Calculated properties

With SevenNet-0 (machine-learned potential), we obtain for In3Ga2N2As3 (R3m) an elastic constant C11 of 35.25 GPa, an elastic constant C12 of 100.2 GPa, an elastic constant C13 of 39.18 GPa, an elastic constant C33 of 93.43 GPa and an elastic constant C44 of 11.70 GPa.
With MEAM (force field), we obtain for Mn6FeNi7 (P4/mmm) an elastic constant C11 of 70.15 GPa, an elastic constant C12 of 242.2 GPa, an elastic constant C13 of 146.0 GPa, an elastic constant C33 of 202.2 GPa and an elastic constant C44 of 83.83 GPa.